Crystal, Symmetry, System, Functional, Remark, Surface energy γ [J/m^2]
strontium lanthanum silicide SrLaSi3, "Cmcm, No. 63", "(001) slab, 14.1 Å thick layer", r2SCAN+SOC, doubtful: it includes the strain energy of another functional's geometry, 0.6
potassium palladium sulfide K2PdS2, "Immm, No. 71", "(100) slab, 5.4 Å thick layer", PBEsol, -, 0.9
Mg2PdSn2 intermetallic, "I4_1/amd, No. 141", "(001) slab, 14.7 Å thick layer", N12, -, 0.8
U2AsN2(11-20) slab, "P-3m1, No. 164", 7.6 Å thick layer, LDA, -, 1.8
CsPbBr3, Cmcm, "(100) surface, 8.9 Å film", LDA, doubtful: it includes the strain energy of another functional's geometry, 0.2
CrIn2TeO8(010) slab, "Cmmm, No. 65", 3.4 Å thick layer, r²SCAN, -, 0.9
SrCaPtAu intermetallic, "F-43m, No. 216", "(110) slab, 10.2 Å thick layer", PBEsol, -, 0.6
CdLi2SiS4(100) slab, "I-4, No. 82", 8.4 Å thick layer, r²SCAN, -, 0.6
Ba2Sr2Zn intermetallic, "I4/mmm, No. 139", "(110) slab, 8.7 Å thick layer", HSE06, doubtful: it includes the strain energy of another functional's geometry, 0.4
Pd2Au3Sn2, C2/m, "(001) surface, 7.7 Å film", vdW-DF3-opt2, doubtful: it includes the strain energy of another functional's geometry, 1.1
Zr2S3, C2/m, "(010) surface, 5.4 Å film", LDA, doubtful: it includes the strain energy of another functional's geometry, 0.9
La2Rh2Au intermetallic, "P4/mbm, No. 127", "(100) slab, 7.4 Å thick layer", HSEsol+SOC, doubtful: it includes the strain energy of another functional's geometry, 1.3
barium arsenide Ba5As2, "C2/c, No. 15", "(001) slab, 4.3 Å thick layer", HSE06, doubtful: it includes the strain energy of another functional's geometry, 0.3
zirconium titanium silicide Zr2TiSi2, "P4/mbm, No. 127", "(100) slab, 13.6 Å thick layer", HISS, doubtful: it includes the strain energy of another functional's geometry, 2.6
indium gallium antimonide In2Ga3Sb5, "I-4m2, No. 119", "(100) slab, 4.4 Å thick layer", r²SCAN, -, 0.4
KBH4, P42/nmc, "(100) surface, 9.3 Å film", PBEsol+D3(BJ), doubtful: it includes the strain energy of another functional's geometry, 0.4